First-principles data

HSE06 predicts that BaGaSb (No. 156) has an energy of formation of -0.79 eV/atom.
GGA-PBEsol predicts that Ti2Nb2MoCo3 (No. 99) (2 + 2 superlattice) has an energy of formation of -0.18 eV/atom.
rev-vdW-DF2 predicts that InBi (P4/nmm) has a density of states within about 0.4 eV of the Fermi level of 0.356 states/eV per atom.
MACE-MPA-0 (machine-learned potential) gives SrNiS3 (No. 194) a volume of 20.2 Å³/atom.
r²SCAN gives Ti2Cu5Ni5 (No. 47) (1 + 1 superlattice) a density of 8.429 g/cm³, a mean distance to the nearest neighbour of 2.500 Å, a lattice constant a of 3.527 Å, a lattice constant b of 3.644 Å, a lattice constant c of 10.84 Å and a mean distance from Ni to its 12 nearest neighbours of 2.540 Å.
PET-MAD-S 1.6 (machine-learned potential) predicts that NbAsP (No. 10) (1 + 1 superlattice) has an energy of formation of -0.66 eV/atom.
GGA-PBEsol predicts that Y5B (No. 166) has a volume of 27.3 Å³/atom.
GGA-PBEsol predicts that ordered Sn0.5Ge0.5O2 (No. 65) has a volume of 10.8 Å³/atom.